Computed values

compound & space group & functional & remark & E$_{mix}$ (ref. La$_3$SbAs$_2$ and La$_3$SbBi$_2$, both Immm) [meV/atom] \\
\hline
La$_6$Sb$_2$BiAs$_3$ & C2 & r2SCAN+SOC & doubtful: it includes the strain energy of another functional's geometry & 9.944 \\